Computed values

[r²SCAN+rVV10] FeBi2SnO6 [P21/c], (010) surface, 9.0 Å film: largest spin moment on one atom = 3.458 μB
[DFT-HSE06] Na2ThP2 [P-3m1]: calculated smallest direct gap = 2.255 eV